Computed values

When CrVO5 (P21/m) is calculated with r²SCAN+U+rVV10, the volumetric mass density is 3.95 g/cc and the energy above the convex hull of competing phases is 88 meV per atom.

We ran r²SCAN with spin-orbit coupling on BaCu2SnS4 (P3121) and found that its r²SCAN spin-splitting energy ΔE at the CBM is 0.000 meV, its r²SCAN linear spin-splitting constant α_CBM is 0.01 eV Å, its Rashba character of the spin texture around the conduction band minimum in r²SCAN is 0.00 % and its ΔE_valley (VBM, r2SCAN) is 0.000 meV.

When RhBi4 (Ia-3d) is calculated with r²SCAN+rVV10, the net magnetization is 0.00 μ_B/atom.

When magnesium hexafluorostannate (MgSnF6) (P-31c) is calculated with r²SCAN+rVV10, without spin-orbit coupling, over all directions, the CBM effective mass is 0.64 m_e.

We ran r2SCAN on Y2PtGe6 (Cmce) and found that its average volume per atom is 19.8 Å³/atom.

When the LaCuSb(0001) surface (P63/mmc) is calculated with r2SCAN, the E_surf is 1.27 J m⁻².

We ran r²SCAN+rVV10 on UPtSn (F-43m) and found that its ΔHf is -0.72 eV per atom.

When ScSbO3 (R3m) is calculated with HSE06, the average volume per atom is 14.8 Å³/atom.

We ran HSE06 on Sr7Sn23Sb2O32 (P1) and found that its calculated band gap including spin-orbit coupling is 1.44 eV and its energy above the convex hull of competing phases is 115 meV per atom.

When CsThCuPo3 (Cmcm) is calculated with r²SCAN+rVV10, the net magnetization is 0.00 μ_B/atom.

We ran r2SCAN on KY2InSe4 (P2/m) and found that its ε∞ (r2SCAN) is 6.75.

When WBSe3 (R3m) is calculated with HSEsol, the net magnetization is 0.00 μ_B/atom.

We ran r²SCAN+U on Mn8Sb15AsO33 (Pm) and found that its net magnetization is 0.00 μ_B/atom.

When ZrMoO5 (C2/c) is calculated with r2SCAN, the volumetric mass density is 3.84 g/cc, the energy above the convex hull of competing phases is 88 meV per atom and the energy of cohesion is 6.35 eV per atom.

We ran r²SCAN+rVV10 on Cu2HgAl2Te5 (C2221) and found that its calculated band gap is 1.07 eV.

We ran r²SCAN+rVV10 on LaI2Cl (Cmcm) and found that its average volume per atom is 43.0 Å³/atom.

We ran r2SCAN on PbZn31S32 (P-43m) and found that its modulus of rigidity (G) is 29 GPa and its Young's modulus (Y) is 78 GPa.

We ran r2SCAN on KBiTe2 (Fd-3m) and found that its volumetric mass density is 5.66 g/cc, its energy above the convex hull of competing phases is 20 meV per atom and its energy of cohesion is 2.63 eV per atom.

When the (001) surface of La3Fe2Sb6 (P21/m) is calculated with r2SCAN, the E_surf is 0.75 J m⁻².

We ran an optimally tuned hybrid (PBE-based) on ZnIn2SiAs4 (I-4) and found that its SR exact-exchange weight from optimal tuning is 25.8 % and its second central moment of the Wannier function used in the tuning procedure is 3.61 Å².

When Y2Rh2In (Cmmm) is calculated with a learned potential, on a structure that the potential relaxed and DFT didn't, the MLIP-relaxed volume (no DFT relaxation) is 21.62 Å³/atom, the formation energy from a machine-learning potential on its own relaxed structure without DFT relaxation is -0.762 eV per atom and the MLIP energy above competing phases (MLIP-relaxed structure, no DFT relaxation) is 88 meV per atom.

When the (101) surface of lanthanum copper oxytelluride (LaCuOTe) (P4/nmm) is calculated with r2SCAN, the E_surf is 0.65 J m⁻².

We ran HSEsol on ZnBe2O3 (Cmc21) and found that its calculated smallest direct gap is 5.84 eV, its volumetric mass density is 4.54 g/cc and its energy above the convex hull of competing phases is 21 meV per atom.

We ran r2SCAN on HfSi2P4 (R3m) and found that its net magnetization is 0.00 μ_B/atom.

We ran r2SCAN on CoTi7N8 (Fm-3m) (remark: the magnetic order is undecided) and found that its max. atomic moment is 2.09 Bohr magnetons, its saturation magnetisation μ_0M_s is 0.20 T, its Fermi-level spin polarization magnitude is 34 % and its ferromagnetic stabilization energy relative to the lowest competing magnetic order is 2 meV per magnetic atom.

When V7Mn6Fe2 (P4/mmm) is calculated with r2SCAN, the bulk modulus B0 is 99 GPa.

We ran r2SCAN on Th3Os4Si4 (I-43m) and found that its average volume per atom is 19.3 Å³/atom.

We ran r²SCAN+rVV10 on (As4SeS2)(As4S3)2 (P-1) and found that its modulus of rigidity (G) is 6 GPa and its Young's modulus (Y) is 16 GPa.

We ran r²SCAN+rVV10 on MnNb7S16 (Pmma) and found that its ΔHf is -1.15 eV per atom.

When BaPtAl (P4/nmm) is calculated with r2SCAN, the bulk modulus B0 is 15 GPa.

We ran B3LYP on Pt7IrO15F (P32) and found that its ΔHf is -0.54 eV per atom.

When CoNiAs (Amm2) is calculated with r2SCAN, the volumetric mass density is 8.73 g/cc, the energy above the convex hull of competing phases is 112 meV per atom, the energy of cohesion is 4.19 eV per atom and the Fermi-level density of states is 0.34 per eV per atom.